Within ωB97X-D3(BJ), HfF4 + SiH2Cl2 → Hf(SiHCl2)F3 + HF (silylation, gas phase) (remark: an atom bridges the metal and another atom in the product) is found to have a Hf-Si distance (new bond in the first product) of 2.67 Å, a Hf-Si Mayer bond order (new bond in the first product) of 0.74 and a Hirshfeld charge on the Hf in the first product of 0.80 e.